Within PET-OMat-S+D3(BJ) (machine-learned potential), Sb2STe2 (#160) (at a pressure of 3 GPa) is found to have a volume per atom of 27.1 Å³ per atom.
Within MACE-MPA-0 (machine-learned potential), Ti2ZrHfO8 (#21) is found to have a volume per atom of 13.2 Å³ per atom.
Zn6S2Se3Te (P3m1) was studied in PET-MAD-S 1.6 (machine-learned potential), where its volume per atom equals 22.6 Å³ per atom.
Within GGA-PBE, AuCsBr3 (#12) is found to have a volume per atom of 37.2 Å³ per atom.
Hg3CdMg2O6 (#156) was studied in GGA-PBE, where its volume per atom equals 13.0 Å³ per atom.
Within PBEsol+D3(BJ), Mg6SeTe5 (Cmmm) is found to have a volume per atom of 23.7 Å³ per atom.
SnNbS2Se2 (#156) was studied in PBE+D3(BJ), where its volume per atom equals 21.3 Å³ per atom.
Within PET-OMat-S (machine-learned potential), GaZr2Si3 (#12) is found to have a volume per atom of 17.2 Å³ per atom.